Crystal	Space group	Method	Remark	Highest zone-center phonon frequency [cm⁻¹]
V2Se5	Pbam	PET-OMat-S (machine-learned potential)	without LO-TO splitting	302